Simulation summary

Ru4CuAl5(101) surface in P4/mmm, t_film = 11.8 Å; DFT (LDA); theoretical band-gap energy 0.00 eV
SrCO3 in Ama2; HISS; theoretical band-gap energy 7.46 eV
TiAgAl5 in Cm; hybrid DFT (HSE06); theoretical band-gap energy 0.00 eV
Zn5S3Se2 in Imm2; N12; theoretical band-gap energy 1.94 eV